Simulation summary

| Crystal | System | Theory | Remark | Adsorption energy difference from the bare surface (positive if weaker) [eV] |
|---|---|---|---|---|
| Cu(hfac)(cod) adsorbed on Al-terminated θ-CuAl2(001) precovered with 1.6 hfac per nm² | 1.83 nm² cell, cod: 1,5-cyclooctadiene, hfac: hexafluoroacetylacetonate | rev-vdW-DF2 | this method missed its lab check on clean surfaces; the surface itself rearranges; the layer rearranges into a higher form than its reference, and a lower one may exist; an adsorbed state may be short-lived; it may split as it lands; a bond is so stretched that an adsorbate may be little more than its pieces; the clean surface was searched harder than the layer; it binds differently on the clean surface | 0.59 |
| SiH2I2 adsorbate on delta-Ni2Si(100) indexed with b < a < c, Ni termination, precovered with CH2CHCH2 at 2.9 nm⁻² | 1.05 nm² surface supercell | RPBE//rev-vdW-DF2 | the same calculation in rev-vdW-DF2 missed its lab check on clean surfaces; the layer rearranges into a higher form than its reference, and a lower one may exist; it may split as it lands; an adsorbate has partly split; an adsorbed state may be short-lived | 1.30 |
| SiH4 adsorbed on the Si-terminated Mo3Si(110) surface precovered with 8.9 Si atoms/nm² | 1.35 nm² surface supercell | optB88-vdW//rev-vdW-DF2 | the same calculation in rev-vdW-DF2 missed its lab check on clean surfaces; it binds differently on the clean surface | 0.91 |
| SiH2I adsorbed on the Ni/Si-terminated (111) surface of NiSi precovered with 1.3 iPr-amd per nm² | 1.54 nm² cell, iPr-amd: N,N'-diisopropylacetamidinate | optB88-vdW//rev-vdW-DF2 | the same calculation in rev-vdW-DF2 missed its lab check on clean surfaces; the clean surface's cell may differ in width | 0.16 |